monoclinic AlCsTe2 [#15] by PET-OMat-S (machine-learned potential) => ΔE_f -0.86 eV atom⁻¹
monoclinic TlKRb2Cl4 [#10] by r²SCAN => V/N 34.2 Å³/atom
cubic ZnPbRb2F6 [#225], at 2.5 gigapascals by r²SCAN+rVV10 => V/N 16.5 Å³/atom
tetragonal AuPdTi [#107] by PBEsol => C13 139.9 GPa, C33 306.3 GPa, C44 79.31 GPa, Hill-averaged Poisson ratio 0.368